| Crystal | Symmetry | Case | Method | Remark | Result |
|---|---|---|---|---|---|
| RuAl2 | I4/mmm | (101) surface, 14.6 Å film | SCAN | - | work function 4.40 eV |
| MnNi$_{4}$Ge | - | thin (100)-oriented layer, ≈11-Å-thick layer, indices in the ordered crystal's lattice basis | r²SCAN | - | net magnetization 0.83 Bohr magnetons per atom |
| AgCu$_{9}$ | Cmmm | (100) facet, 7.3-Å-thick slab | MS-B86bl | doubtful: it includes the strain energy of another functional's geometry | surface energy γ 1.47 J m-2 |
| Ga8AsSb7 | Amm2 | - | HSE | - | calculated largest eigenvalue gap in the neighborhood of the Fermi level 0.672 eV; calculated occupied-unoccupied gap 0.672 eV |